With r2SCAN meta-GGA, we obtain for a neutral V_Si center in C54-titanium disilicide (Si-rich limit, 36-atom supercell) (remark: doubtful: it includes the strain energy of another functional's geometry) an energy of formation of 2.38 eV.